## monoclinic K3ReCl7 in #8
r²SCAN+rVV10 shifted to the HSE06 gap results
589 nm refractive index for polarization 15° off the c-axis: 1.79
index of refraction at 32° to the a-axis for a wavelength of 589 nm: 1.80
refractive index nb at 589 nm: 1.82

## Cs2Na2CeO4 in C2/m
r²SCAN shifted to the HSE06 gap results
refractive index extrapolated to infinite wavelength: 1.86
high-frequency dielectric constant ε∞: 3.45
index of refraction at 589 nm: 1.90
long-wavelength birefringence: 0.073
birefringence at a wavelength of 589 nm: 0.081
Abbe number (νd): 26

## triclinic AgHg3Cl8 in #2
HSE06 results
maximum absolute site-projected moment within Ag spheres: 0.41 Bohr magnetons
maximum absolute site-projected moment within Cl spheres: 0.12 Bohr magnetons

## hexagonal AgZn3Al3 in #176
r²SCAN results
g(EF): 0.37 per eV per atom

## tetragonal BaAu2SnGe in #129
r²SCAN results
interband ε2 at 3 eV: 11
interband ε2 at 5 eV: 6.8

## Sc6Bi2Sb3Te in C2/m
r²SCAN+rVV10 results
average Bader volume per Sc atom: 12.4 Å^3
average Bader volume per Bi atom: 39.8 Å^3
average Bader volume per Sb atom: 38.6 Å^3
average Bader volume per Te atom: 38.5 Å^3

## orthorhombic La12Ag5In in #71
r²SCAN results
first-neighbor distance r(Ag–Ag): 2.81 angstrom
La–Ag nearest-neighbor distance: 3.10 angstrom
La–In nearest-neighbor distance: 3.39 angstrom

## monoclinic USc2NbC4 in #10
r²SCAN results
average interband ε₂ between 800 and 2500 nm: 12

## monoclinic C3H4KN7O in #4
r²SCAN + spin-orbit coupling results
hole-band spin splitting: 0.00 meV
conduction band spin-splitting energy: 0.00 meV

## monoclinic ZrPdGe in #11
HSE06 results
calculated VBM–CBM gap: 0.00 eV

## tetragonal Bi2PuO4Cl in #123
HSE06 results
calculated VBM–CBM gap: 0.00 eV

## aluminum phosphate-31 in #148
r²SCAN results
heat of formation: -2.85 eV per atom
experiment: AlPO4 (phase not stated): formation enthalpy = -1733.8 kJ/mol, or -2.9949 eV/atom (single crystal, 298 K)

## cubic NiAu7 in #225
r²SCAN results
remark: metallic, and in good metals electrons carry most of the heat
electron thermal conductivity ke at room temperature (WF law): 150 W/(m K)
B/G: 6.51
longitudinal sound velocity: 3.28 km s⁻¹
shear-wave speed cs: 1.17 km s⁻¹
mean acoustic wave velocity: 1.33 km s⁻¹
Debye temperature TD: 155 K
lower limit of lattice thermal conductivity: 0.48 W/(m K)

## orthorhombic PmBr2Cl in #63
r²SCAN+rVV10 results
in-plane electron effective mass: 1.4 m₀
electron density-of-states effective mass: 1.3 m₀
300 K effective density of conduction-band states NC: 3.8e+19 cm^-3
CB1–CB2 separation: 0.18 eV
hole effective mass mp*: 1.2 m₀
in-plane effective mass of holes: 0.95 m₀

## monoclinic Tl2AgUBr8 in #10
r²SCAN+U results
average electron effective mass: 25.00 m₀

## orthorhombic Ta5WAs2 in #71
r²SCAN results
interband ε2 at 0.5 eV: 51
interband ε2 at 0.75 eV: 37
interband ε2 at 1 eV: 30
interband ε2 at 1.25 eV: 28
interband ε2 at 1.5 eV: 32
interband ε2 at 2 eV: 25